Q: What does HSE give for a Mg-on-Al substitution (next to 8 Al and 4 Ti) in HfGa2-type Al2Ti (1 out of 16)?
A: The DOS within ~0.4 eV of EF is 0.326 states/eV per atom.

Q: What does r2SCAN+D3(BJ)-ATM give for a neutral Sr self-interstitial in Sr2CaMoN4 (strontium calcium molybdenum nitride) (Pmn2_1) (32-atom host supercell, chemical potentials taken from the elemental phases)?
A: The E_f is 2.1 eV.

Task: estimate the r²SCAN result for Bi substituting for Te in SrYCuSeTe2 (Cmcm) (1 in 12).
Answer: lattice parameter a 4.265 angstrom, lattice parameter b 14.41 angstrom, unit-cell edge length c 10.83 angstrom, average distance from the dopant site to its nearest neighbor 2.684 angstrom and volume change per atom -0.025 %

Task: estimate the HSE06+D3(BJ) result for S3SeTaW (Pm).
Answer: DOS within ~0.4 eV of EF 0.303 states/eV per atom

Task: estimate the HSE result for the (100) face of ordered CdS0.2Se0.8 (I-4m2) (4.3 Å thin film).
Answer: surface formation energy 0.3 J m-2

Task: estimate the GAM result for a neutral K interstitial in KBaVF6 (P3m1) (27-atom cell).
Answer: total spin moment ms of the cell 7 μ_B and maximum spin magnetic moment on a single atom 2.352 μ_B

Q: What does r²SCAN give for a Hf-on-Bi substitution in rhombohedral bismuth ferrite (1 out of 6)?
A: The energy of substitution is -5.5 eV.

Task: estimate the GGA-PBEsol result for Co3MnPt3Re2V3 (P-1) (remark: doubtful: it relaxed to a cell whose proportions differ from the given one's by over 8%).
Answer: formation energy -0.3 eV atom⁻¹

Q: What does vdW-DF2 give for Sc4InN3 (scandium indium nitride) (P6_3/mmc)?
A: The DOS within ~0.4 eV of EF is 0.275 states/eV per atom.

Task: estimate the DFT-LDA result for the (11-20) face of germanium carbide (P-6m2) (8.0 Å thin film) (remark: doubtful: it includes the strain energy of another functional's geometry).
Answer: surface formation energy 2.0 J m-2

Q: What does HSE give for the (11-20) face of Br6GeScTl (P312) (7.0 Å thin film)?
A: The theoretical band gap is 4.0 eV.

Q: What does N12 give for the (110) face of Cu4As (copper arsenide) (I4/m) (4.1 Å thin film)?
A: The DOS within ~0.2 eV of EF is 0.565 states/eV per atom.

Task: estimate the HSEsol result for the Zr-Fe-Al compound ZrFe2Al (Immm).
Answer: theoretical band gap 0.0 eV

Q: What does GGA-PBEsol give for the (100) surface of KPbF2Br (Cmcm) (8.9 Å film)?
A: The surface formation energy is 0.3 J m-2.

Q: What does rev-vdW-DF2 give for yttrium fluoroselenide (P6_3/mmc)?
A: The theoretical band gap is 1.8 eV.

Task: estimate the r²SCAN result for the Sc-Cr-W compound ScCr2W3 (Cm).
Answer: DOS within ~0.4 eV of EF 0.746 states/eV per atom and formation energy referenced to the C2/m phases of ScCr5 and ScW5 -5.478 meV atom⁻¹

Task: estimate the rVV10 result for a neutral Se-on-Hf antisite in HfPtSe2Te2 (P-3m1) (24-atom cell, from the pure elements).
Answer: E_f 3.4 eV

Q: What does r2SCAN+D4 give for an As-on-S substitution (site 5 of 6) in Cd2Hg3ZnS6 (cadmium mercury zinc sulfide) (P3m1) (1 out of 24)?
A: The energy of substitution is 2.3 eV.

Task: estimate the vdW-DF-cx result for the Mg-Ag-In compound Mg2Ag3In (P-3m1) (remark: doubtful: it includes the strain energy of another functional's geometry).
Answer: formation energy -0.2 eV atom⁻¹

Q: What does vdW-DF3-opt2 give for niobium monosulfide (P3m1)?
A: The DOS within ~0.4 eV of EF is 0.608 states/eV per atom.

Q: What does GAM give for the (110) surface of Ir5Rh (Amm2) (3.5 Å film)?
A: The theoretical band gap is 0.0 eV.

Task: estimate the HLE17 result for a neutral Fr self-interstitial in Fr4AuCl3 (francium gold chloride) (Cmmm) (32 atoms per supercell).
Answer: maximum spin magnetic moment on a single atom 0.024 μ_B

Q: What does HSE give for the (001) face of Pd2Te (palladium telluride) (I4/mmm) (4.1 Å thin film)?
A: The theoretical band gap is 0.0 eV.

Q: What does GGA-PBEsol give for Rh substituting for Zn in Cu2ZnSnS4 (I-42m) (1 in 4)?
A: The energy of substitution is 1.8 eV.